Within r2SCAN, a perfect crystal of CsCl-type RuAl (pulled normal to (111) at 0 K with the lateral lattice held and no shear, in its smallest cell, which allows no slip) (remark: a magnetic state lies lower at the highest stress) is found to have a mean lateral stress at maximum σn, tensile stresses positive of 22.9 GPa.
Within r²SCAN ΔSCF, substitutional nitrogen on the phosphorus site complexed with a phosphorus antisite on the indium site in zinc-blende indium phosphide (charge 0, atom: P with 3 P at 2.26 Å, part of the defect) (remark: such values missed their lab check, which had only other elements; one k-point can split like atoms by about 0.3 eV) is found to have a P 2p core-level binding energy shift from the defect-free crystal of 1.79 eV, an initial-state term of ΔEB(P 2p) (defective minus perfect crystal) of 1.52 eV and a screening contribution to the P 2p binding-energy shift with respect to the pristine crystal of 0.27 eV.